First-principles data

GaN(10-10), with one OH on each top Ga and one H on each top N, C atom (in C3H9Si; bonded to 3 H and Si; one of 3 alike) of reacted SiMe3Cl (split into C3H10OSi (with OH from the slab, with no bond to the surface) and Cl (on Ga)), coverage 1.01 per nm² / HSE06 ΔSCF on r²SCAN+rVV10 geometries (remark: its lab check passed, but had no case like this; other products may be lower) / core-level C 1s binding energy (from the vacuum level of the adsorbate-free surface, calibrated to one measured line) 288.84 eV
clean Rh(111), C atom (bonded to H, 2 C and Ru; one of 4 alike) of intact adsorbed Ru(EtCp)2, θ = 1.01 nm⁻² / RPBE ΔSCF on r²SCAN+rVV10 geometries (remark: its lab check passed, but had no case like this; partly dissociated, with a bond stretched by over 18%) / core-level C 1s binding energy (from the Fermi level, calibrated to one measured line) 284.63 eV
bare monoclinic HfO2(001), C atom (in C5HF6O2; bonded to O and 2 C, and to O of the surface) of reacted hexafluoroacetylacetone (enol) (split into C5HF6O2 (on Hf and O) and H (on O)), coverage 0.95 per nm² / PBEsol ΔSCF on r²SCAN+rVV10 geometries (remark: its lab check passed, but had no case like this; the surface is metastable, as it has a lower form; other products may be lower) / core-level C 1s binding energy (from the vacuum level of the adsorbate-free surface, calibrated to one measured line) 293.86 eV
Ge(100)-(2×1), with one H on each dimer atom, C atom (in C6H18N3Sn; bonded to 3 H and N; one of 6 alike) of the adsorbed product of the step Ge-H* + Sn(NMe2)4 → Ge-Sn(NMe2)3* + HNMe2, coverage 0.78 per nm² / HSE06 ΔSCF on r²SCAN+rVV10 geometries (remark: its lab check passed, but had no case like this; the product may have lower forms) / core-level C 1s binding energy (from the vacuum level of the adsorbate-free surface, calibrated to one measured line) 289.78 eV
bare Cu(100), C atom (in C2H5Zn; bonded to 3 H and C) of the adsorbed product of the step ZnEt2 → ZnEt* + Et*, coverage 0.99 per nm² / RPBE ΔSCF on r²SCAN+rVV10 geometries (remark: its lab check passed, but had no case like this; the product may have lower forms) / core-level C 1s binding energy (from the Fermi level, calibrated to one measured line) 284.48 eV
α-cristobalite SiO2(101) with 4.9 single silanols per nm², C atom (in C6H17HfN2S; bonded to 2 H, N and C; one of 2 alike) of the adsorbed product of the step O-Hf(NEtMe)3* + H2S → O-Hf(NEtMe)2(SH)* + HNEtMe (earlier: Hf(NEtMe)4 binds at O-H and loses NEtMe as HNEtMe), coverage 0.61 per nm² / PBEsol ΔSCF on r²SCAN+rVV10 geometries (remark: its lab check passed, but had no case like this; the product may have lower forms) / core-level C 1s binding energy (from the vacuum level of the adsorbate-free surface, calibrated to one measured line) 290.56 eV
clean Pt(111), C atom (in C2H6N; bonded to 3 H and N; one of 2 alike) of the adsorbed product of the step SiMe3* → SiMe2* + Me* (earlier: SiMe3(NMe2) dissociates at its bond to NMe2), θ = 0.94 nm⁻² / PBEsol ΔSCF on r²SCAN+rVV10 geometries (remark: its lab check passed, but had no case like this; the program warned about the relaxation's electronic state; the product may have lower forms) / core-level C 1s binding energy (from the Fermi level, calibrated to one measured line) 284.81 eV
clean Ir(111), C atom (bonded to H and 2 C, and to Ir of the surface; C-C 1.48 to 1.51 Å, C-surface Ir 2.10 Å; one of 3 alike) of intact adsorbed RuCp2, θ = 0.98 nm⁻² / RPBE ΔSCF on r²SCAN+rVV10 geometries (remark: its lab check passed, but had no case like this; partly dissociated, with a bond stretched by over 18%; at best metastable, as a reacted form is lower) / core-level C 1s binding energy (from the Fermi level, calibrated to one measured line) 283.72 eV
bare In0.5Ga0.5As(110), C atom (bonded to H and 2 O) of intact adsorbed HCOOH, coverage 0.69 per nm² / r²SCAN ΔSCF on r²SCAN+rVV10 geometries (remark: its lab check passed, but had no case like this; the alloy is an ordered stand-in; less sure, as electrons probably drifted into a level that the hole pulls down) / core-level C 1s binding energy (from the vacuum level of the adsorbate-free surface, calibrated to one measured line) 293.30 eV
hydroxylated α-Al2O3(0001) surface with 5.1 terminal and 5.1 bridging OH groups per nm², C atom (bonded to O and 2 C; one of 2 alike) of intact adsorbed acetylacetone (enol), θ = 0.73 nm⁻² / HSE06 ΔSCF on r²SCAN+rVV10 geometries (remark: a bond of the surface opens; less sure, as electrons probably drifted into a level that the hole pulls down) / core-level C 1s binding energy (from the vacuum level of the adsorbate-free surface, calibrated to one measured line) 293.94 eV
bare (010) face of beta-Ga2O3, C atom (in C3H9Si; bonded to 3 H and Si; one of 3 alike) of reacted SiMe3Cl (split into C3H9Si (on O) and Cl (on Ga)), θ = 0.73 nm⁻² / PBEsol ΔSCF on r²SCAN+rVV10 geometries (remark: its lab check passed, but had no case like this; the surface is metastable, as it has a lower form; other products may be lower) / core-level C 1s binding energy (from the vacuum level of the adsorbate-free surface, calibrated to one measured line) 289.82 eV
clean Co(0001), C atom (bonded to H and 2 C, and to 2 Co of the surface; one of 2 alike) of intact adsorbed (benzene)(1,3-cyclohexadiene)ruthenium, θ = 1.19 nm⁻² / RPBE ΔSCF on r²SCAN+rVV10 geometries (remark: its lab check passed, but had no case like this; partly dissociated, with a bond stretched by over 18%) / core-level C 1s binding energy (from the Fermi level, calibrated to one measured line) 284.13 eV
AlN(10-10) with one NH2 on each surface Al atom and one H on each surface N atom, C atom (bonded to 3 H and Al; C-Al 1.95 Å) of intact adsorbed AlMe2Cl, θ = 1.08 nm⁻² / HSE06 ΔSCF on r²SCAN+rVV10 geometries (remark: its lab check passed, but had no case like this) / core-level C 1s binding energy (from the vacuum level of the adsorbate-free surface, calibrated to one measured line) 287.44 eV
clean (100) facet of the cubic polymorph of TaN (distorted structure), C atom (bonded to 3 H and Al) of intact adsorbed AlMe2(OiPr), θ = 0.65 nm⁻² / PBEsol ΔSCF on r²SCAN+rVV10 geometries (remark: its lab check passed, but had no case like this; the thin slab distorts; the surface is metastable, as it has a lower form; the slab is probably too thin, so it may be 0.4 eV off; the hole is probably overscreened in this small cell) / core-level C 1s binding energy (from the Fermi level, calibrated to one measured line) 284.68 eV
pristine TiN(100), C atom (in C2H6Al; bonded to 3 H and Al; one of 2 alike) of the adsorbed product of the step AlMe3 → AlMe2* + Me*, θ = 0.86 nm⁻² / r²SCAN ΔSCF on r²SCAN+rVV10 geometries (remark: its lab check passed, but had no case like this; the program warned about the relaxation's electronic state; the product may have lower forms) / core-level C 1s binding energy (from the Fermi level, calibrated to one measured line) 284.24 eV
clean Mo(110), C atom (bonded to H and 2 C, and to Mo of the surface; one of 2 alike) of intact adsorbed CpH, θ = 0.89 nm⁻² / r²SCAN ΔSCF on r²SCAN+rVV10 geometries (remark: its lab check passed, but had no case like this) / core-level C 1s binding energy (from the Fermi level, calibrated to one measured line) 284.44 eV
Ru(0001) with 1 ML of H in fcc sites, C atom (bonded to 3 H and N) of intact adsorbed MeNH2, θ = 0.99 nm⁻² / PBEsol ΔSCF on r²SCAN+rVV10 geometries (remark: its lab check passed, but had no case like this) / core-level C 1s binding energy (from the Fermi level, calibrated to one measured line) 285.85 eV
fluorinated wurtzite ZnO(10-10) with 11.9 F per nm², C atom (bonded to H, O and 2 C) of intact adsorbed iPrOH, θ = 0.75 nm⁻² / r²SCAN ΔSCF on r²SCAN+rVV10 geometries (remark: its lab check passed, but had no case like this; the surface is metastable, as it has a lower form; a bond of the surface opens) / core-level C 1s binding energy (from the vacuum level of the adsorbate-free surface, calibrated to one measured line) 293.24 eV
hydroxylated bixbyite In2O3(111), with 3.4 bridging OH per nm², C atom (in C5HF6O2; bonded to H and 2 C) of reacted hexafluoroacetylacetone (enol) (split into C5HF6O2 (on In) and H (on O)), coverage 0.56 per nm² / r²SCAN ΔSCF on r²SCAN+rVV10 geometries (remark: its lab check passed, but had no case like this; other products may be lower) / core-level C 1s binding energy (from the vacuum level of the adsorbate-free surface, calibrated to one measured line) 289.38 eV
clean monoclinic ZrO2(-111) slab, C atom (in C2F3O2; bonded to 3 F and C) of reacted CF3COOH (split into C2F3O2 (on Zr) and H (on O)), θ = 0.75 nm⁻² / HSE06 ΔSCF on r²SCAN+rVV10 geometries (remark: its lab check passed, but had no case like this; other products may be lower) / core-level C 1s binding energy (from the vacuum level of the adsorbate-free surface, calibrated to one measured line) 297.62 eV
clean W(110), C atom (in CH3Al; bonded to 3 H and Al) of the adsorbed product of the step AlMe2* → AlMe* + Me* (earlier: AlMe3 monomer dissociates at its bond to Me), θ = 0.88 nm⁻² / r²SCAN ΔSCF on r²SCAN+rVV10 geometries (remark: its lab check passed, but had no case like this; the product may have lower forms; a charge-transfer final state, so the main line may lie higher) / core-level C 1s binding energy (from the Fermi level, calibrated to one measured line) 283.35 eV
bare anatase TiO2(101), C atom (in C8H24N4Ta; bonded to 3 H and N; C-N 1.47 Å; one of 6 alike) of the adsorbed product of the step Ta(NMe2)5 → Ta(NMe2)4* + NMe2*, coverage 0.86 per nm² / HSE06 ΔSCF on r²SCAN+rVV10 geometries (remark: its lab check passed, but had no case like this; the product may have lower forms) / core-level C 1s binding energy (from the vacuum level of the adsorbate-free surface, calibrated to one measured line) 290.80 eV
OH/H-terminated Si(100)-(2×1) (one of each per dimer, all OH on the same side of the dimer row), C atom (in a molecule with no bond to the surface; bonded to 3 H and C; one of 2 alike) of intact adsorbed acetone, θ = 0.85 nm⁻² / r²SCAN ΔSCF on r²SCAN+rVV10 geometries (remark: the surface is metastable, as it has a lower form; at best metastable, as a reacted form is lower) / core-level C 1s binding energy (from the vacuum level of the adsorbate-free surface, calibrated to one measured line) 290.84 eV
clean Ta(110), C atom (in CH3Al; bonded to 3 H and Al) of the adsorbed product of the step AlMe2* → AlMe* + Me* (earlier: AlMe3 monomer dissociates at its bond to Me), θ = 0.81 nm⁻² / RPBE ΔSCF on r²SCAN+rVV10 geometries (remark: its lab check passed, but had no case like this; the product may have lower forms; a charge-transfer final state, so the main line may lie higher) / core-level C 1s binding energy (from the Fermi level, calibrated to one measured line) 283.53 eV